gaseous InHPh, name: hydrido(phenyl)indium by ωB97M-V//ωB97X-D3(BJ) (remark: not checked against measurements) -> adiabatic EA 1.60 eV
gaseous GaMe2Et, name: ethyldimethylgallium by CCSD(T)//ωB97X-D3(BJ) (remark: not checked against measurements; the ion is at best metastable) -> adiabatic EA -0.09 eV, E(neutral) − E(anion) at the anion's equilibrium geometry 0.67 eV
gaseous CF3CH2CH2 by ωB97M-V//ωB97X-D3(BJ) (remark: not checked against measurements) -> adiabatic EA 0.59 eV
gaseous BOF, name: fluorooxoboron by r2SCAN-D4//ωB97X-D3(BJ) (remark: not checked against measurements; the ion is at best metastable) -> adiabatic EA 0.10 eV, E(neutral) − E(anion) at the anion's equilibrium geometry 1.30 eV
gaseous AsH2(NMe2), name: (dimethylamino)arsine by r2SCAN-D4//ωB97X-D3(BJ) (remark: not checked against measurements; the ion is at best metastable) -> adiabatic EA -0.46 eV, E(neutral) − E(anion) at the anion's equilibrium geometry 0.49 eV
gaseous AlF(NH2)2, name: diamidofluoroaluminium by PBE0-D3(BJ)//ωB97X-D3(BJ) (remark: not checked against measurements; the ion is at best metastable) -> adiabatic EA -0.08 eV, E(neutral) − E(anion) at the anion's equilibrium geometry 0.78 eV
gaseous MoO2Cl, name: chlorodioxomolybdenum by PBE0-D3(BJ)//ωB97X-D3(BJ) (remark: not checked against measurements; a ground state's spin is unsure) -> adiabatic EA 2.48 eV, E(neutral) − E(anion) at the anion's equilibrium geometry 2.87 eV
gaseous TiCp(NH2), name: amido(cyclopentadienyl)titanium by r2SCAN-D4//ωB97X-D3(BJ) (remark: not checked against measurements; a ground state's spin is unsure; more diffuse functions might bind the anion more; the ion is at best metastable) -> adiabatic EA 0.05 eV, E(neutral) − E(anion) at the anion's equilibrium geometry 0.12 eV